First-principles data

When VW8Mo4 (R-3m, #166) is calculated with DFT (PBEsol), the mean density of states in a window of roughly ±0.4 eV centred on E_F is 0.496 states/eV per atom, the Voigt–Reuss–Hill shear modulus is 141.4 GPa, the polycrystalline Young's modulus (Hill) is 366.9 GPa, the C11 is 480.2 GPa, the C12 is 207.3 GPa and the C13 is 216.2 GPa.
When an antimony-for-phosphorus substitution in BaGaP2O8 (P-3, #147) (1 out of 6) is calculated with hybrid DFT (HSE06), the mean density of states in a window of roughly ±0.4 eV centred on E_F is 0.455 states/eV per atom.
When neutral interstitial zirconium in ordered Hf0.25Zr0.75 (Pmm2, #25) (calculated in a cell of 32 atoms) is calculated with DFT (PBEsol), the mean density of states in a window of roughly ±0.4 eV centred on E_F is 1.143 states/eV per atom.
When LaAg4 (Cmcm, #63) is calculated with SOGGA, the mean density of states in a window of roughly ±0.4 eV centred on E_F is 0.574 states/eV per atom.
When a neutral aluminum-on-molybdenum antisite in MoIr5Al4 (P4/mmm, #123) (calculated in a cell of 40 atoms) is calculated with DFT (r2SCAN), the mean density of states in a window of roughly ±0.4 eV centred on E_F is 0.267 states/eV per atom.
When a neutral zirconium vacancy in Mg2ZrRh (C2/m, #12) (calculated in a cell of 32 atoms) is calculated with DFT (r2SCAN), the mean density of states in a window of roughly ±0.4 eV centred on E_F is 0.556 states/eV per atom.
We ran AM05 on a lead-for-aluminum substitution in Pd3Ag2Al (C2/m, #12) (1 out of 6) and found that its mean density of states in a window of roughly ±0.4 eV centred on E_F is 0.284 states/eV per atom.
We ran hybrid DFT (HSE06) on a magnesium-for-zinc substitution in Zr4ZnN3 (P63/mmc, #194) (1 out of 6) and found that its mean density of states in a window of roughly ±0.4 eV centred on E_F is 0.307 states/eV per atom.